{"formula": "Sr3In2Si2", "sg": "Immm", "xc": "r2SCAN meta-GGA", "colour parameter L*": 71, "redness (a*)": -3, "CIELAB b* (+ yellow, − blue)": -3, "C*": 4}
{"formula": "K2NaGaAs2", "sg": "Ibam", "xc": "r²SCAN+rVV10", "barycentre of the filled part of the As 4s band referenced to the valence band edge E_v [eV]": -9.58, "number of electrons in occupied 4p states per As atom": 4.3, "barycentre of the filled part of the As 4p band referenced to the valence band edge E_v [eV]": -1.38}
{"formula": "BaLaS2", "sg": "P6_3/mmc", "xc": "r²SCAN+rVV10", "number of electrons in occupied 5p states per Ba atom": 6.0, "occupied Ba 5p band center relative to the Fermi level [eV]": -14.29, "number of electrons in occupied 5d states per La atom": 2.1, "number of electrons in occupied 4f states per La atom": 0.2, "occupied La 4f band center relative to the Fermi level [eV]": -3.13, "number of electrons in occupied 3p states per S atom": 4.9}
{"formula": "K3Pu2S6Sc", "sg": "C2/m", "xc": "r²SCAN+rVV10", "magnitude of m_s(Pu) with SOC [Bohr magnetons]": 4.53}
{"formula": "La6Ge2RuS14", "sg": "P3", "xc": "HSE06 hybrid DFT", "calculated bandgap [eV]": 2.21}
{"formula": "CaCrF6", "sg": "R-3", "xc": "HSE06 hybrid DFT", "size of the largest magnetic moment inside any chromium atomic sphere [Bohr magnetons]": 1.64}
{"formula": "Ir3Nb4Ru", "sg": "Pmmm", "xc": "r2SCAN meta-GGA", "optical dielectric constant (real part, 633 nm)": 16, "dielectric loss factor ε″ at 633 nm wavelength": 28}
{"formula": "CrRh4", "sg": "I4/m", "xc": "r2SCAN meta-GGA", "interband ε_2 at 0.5 eV": 105, "interband ε_2 at 0.75 eV": 67, "interband ε_2 at 1 eV": 63, "interband ε_2 at 1.25 eV": 57, "interband ε_2 at 1.5 eV": 63, "interband ε_2 at 2 eV": 38}
{"formula": "AuNiZr4", "sg": "P4/mcc", "xc": "r2SCAN meta-GGA", "formation energy per atom [eV atom⁻¹]": -0.34}
{"formula": "CsK2HgF6", "sg": "P21/c", "xc": "r2SCAN meta-GGA", "abs(C_Q) for K [MHz]": 3.32, "highest pure quadrupole resonance frequency of potassium [MHz]": 1.79}
{"formula": "CsF6NiPd", "sg": "C2", "xc": "r²SCAN+U", "mean Bader atomic volume of cesium [Å^3]": 36.7, "mean Bader atomic volume of nickel [Å^3]": 9.0, "mean Bader atomic volume of palladium [Å^3]": 12.6, "mean Bader atomic volume of fluorine [Å^3]": 15.4}
{"formula": "Fe4Ta2O9", "sg": "Cc", "xc": "r²SCAN+U", "electron effective mass for density of states calculations [m₀]": 4.4, "effective density of states in the conduction band at room temperature [cm⁻³]": 2.3e+20, "energy separation to the next conduction band of the same spin [eV]": 0.00, "energy separation to the opposite-spin conduction band minimum [eV]": 0.01, "m_h* [m₀]": 24, "hole DOS effective mass [m₀]": 13}
{"formula": "AgAsBr6K2", "sg": "R-3", "xc": "r²SCAN+rVV10", "mean Bader atomic volume of potassium [Å^3]": 23.3, "mean Bader atomic volume of silver [Å^3]": 19.0, "mean Bader atomic volume of arsenic [Å^3]": 15.9, "mean Bader atomic volume of bromine [Å^3]": 36.7}
{"formula": "Bi2Ca2PSc2", "sg": "I4/mmm", "xc": "r²SCAN+rVV10", "⟨ε_2^inter⟩ (800–2500 nm)": 7.6}
{"formula": "ordered K1.5Na0.5CeS3", "sg": "C2/m", "xc": "r²SCAN+SOC", "spin-orbit-induced spin splitting in the valence band [meV]": 0.00, "spin-splitting parameter α of the valence band [eV Å]": 0.00, "CB spin splitting [meV]": 0.00, "conduction-band spin-splitting coefficient α [eV Å]": 0.00}
{"formula": "CsGa(SeO3)2", "sg": "C2/m", "xc": "r²SCAN shifted to the HSE06 gap", "static refractive index n(0)": 1.77, "ε_∞": 3.15, "refractive index at 589 nm": 1.80, "Δn(λ → ∞)": 0.099, "optical anisotropy Δn (589 nm)": 0.107, "reciprocal dispersive power": 42}